At the DFT-r2SCAN level, the antipolar Pbca phase of HfO2 with Ca substituted on 3.12% of the cation sites and 1.56% of the O sites vacant for charge compensation (stress-free, one quasi-random Hf31CaO63 cell) (remark: not checked against measurements) shows a computed bandgap (counting any defect levels) of 4.4 eV.

According to HSE06 on r²SCAN+rVV10 geometries, polar orthorhombic ZrO2 with Ce substituting for 18.8% of the cations (stress-free, one quasi-random Zr26Ce6O64 cell, lowest unconstrained path found for polarization reversal in 32 formula units) has a computed bandgap (at the transition state) of 3.8 eV.

At the DFT (LDA) level, zinc blende Al0.67Sc0.33N with Lu on 2.08% of the cation sites (stress-free, one quasi-random Al31Sc16LuN48 cell) (remark: the same calculation in HSE06 missed its lab check) shows a computed bandgap (counting any defect levels) of 2.7 eV.

According to r²SCAN+rVV10, a bilayer van der Waals heterostructure of ZrS2 on H-MoTe2 in the antiparallel AbA BaC configuration (sites lettered from the bottom, anions in capitals, strained to a common lattice) (remark: not checked against measurements; rough, as the gap is nearly or fully closed) has a computed bandgap of 0.0 eV.

According to HSE06 on r²SCAN+rVV10 geometries, polar orthorhombic HfO2 with Ti substituting for 18.8% of the cations (stress-free, one quasi-random Hf26Ti6O64 cell, uniform polarization reversal with the polar and spacer layers swapping roles) has a computed bandgap (at the transition state) of 4.8 eV.

At the HSE06 on r²SCAN+rVV10 geometries level, P42/nmc HfO2 containing 6.25 cation% Si and non-compensating O vacancies on 3.12% of the O sublattice (stress-free, one quasi-random Hf30Si2O62 cell) (remark: not checked against measurements) shows a computed bandgap (counting any defect levels) of 1.9 eV.

At the DFT-PBEsol level, polar orthorhombic ZrO2 (space group 29) with cation-site Sb at 12.5% and compensating O vacancies on 3.12% of the O sublattice (stress-free, one quasi-random Zr28Sb4O62 cell) (remark: not checked against measurements) shows a computed bandgap (counting any defect levels) of 2.2 eV.

At the HSE06 on r²SCAN+rVV10 geometries level, monoclinic Hf0.5Zr0.5O2 (P21/c) (clamped to the polar phase's (001) plane at -1% biaxial strain, in its own lowest orientation, one quasi-random Hf16Zr16O64 cell) (remark: not checked against measurements) shows a computed bandgap of 5.5 eV.

At the HSE06 on r²SCAN+rVV10 geometries level, GaN with 8.33% cation-site Lu doping in the layered-hexagonal (h-BN-type) phase, layers held planar (stress-free, one quasi-random Ga44Lu4N48 cell) (remark: this method missed its lab check) shows a computed bandgap (counting any defect levels) of 2.6 eV.

At the r²SCAN+rVV10 level, the tetragonal (P42/nmc) phase of Hf0.5Zr0.5O2 doped with Gd on 18.8% of cation sites, with 4.69% of the O sites vacant for charge compensation (stress-free, one quasi-random Hf13Zr13Gd6O61 cell) (remark: not checked against measurements; the tetragonal cell is distorted, and is tetragonal only on average; nearer to cubic than to tetragonal; 4f levels left out) shows a computed bandgap (counting any defect levels) of 4.4 eV.

According to HSE06 on r²SCAN+rVV10 geometries, polar orthorhombic (Pca21) ZrO2 with Be on 3.12% of the cation sites and compensating vacancies on 1.56% of the O sites ((111) film at +2% biaxial strain, one quasi-random Zr31BeO63 cell) (remark: not checked against measurements) has a computed bandgap (counting any defect levels) of 5.3 eV.

According to DFT (LDA), cubic rocksalt (B1) GaN with calcium and zirconium substituting 8.33% and 8.33% of the cations, respectively (stress-free, one quasi-random Ga40Ca4Zr4N48 cell) (remark: the same calculation in HSE06 missed its lab check) has a computed bandgap (counting any defect levels) of 1.9 eV.

At the HSE06 on r²SCAN+rVV10 geometries level, polar orthorhombic Hf0.5Zr0.5O2 (space group 29) with cation-site La at 6.25% and compensating O vacancies on 1.56% of the O sublattice (clamped to the polar phase's (001) plane at 0% biaxial strain, in its own lowest orientation, one quasi-random Hf15Zr15La2O63 cell) (remark: not checked against measurements) shows a computed bandgap (counting any defect levels) of 5.0 eV.

According to HSE06 on r²SCAN+rVV10 geometries, polar orthorhombic ZrO2 with Ce substituting for 6.25% of the cations ((111) film at -1% biaxial strain, one quasi-random Zr30Ce2O64 cell, uniform polarization reversal with oxygen crossing the cation planes, through Pbcm) has a computed bandgap (at the transition state) of 4.1 eV.

According to HSE06 on r²SCAN+rVV10 geometries, antiparallel bilayer PtS2 with AbC AcB stacking (under a vertical pressure of 1 GPa, sites lettered from the bottom, anions in capitals) (remark: not checked against measurements) has a computed bandgap of 1.8 eV.

At the DFT-HSE06 level, polar orthorhombic (Pca21) Hf0.5Zr0.5O2 with La on 12.5% of the cation sites, Ge on 6.25% of the cation sites and compensating vacancies on 3.12% of the O sites (stress-free, one quasi-random Hf13Zr13La4Ge2O62 cell) (remark: not checked against measurements; the polar phase is strongly distorted) shows a computed bandgap (counting any defect levels) of 5.4 eV.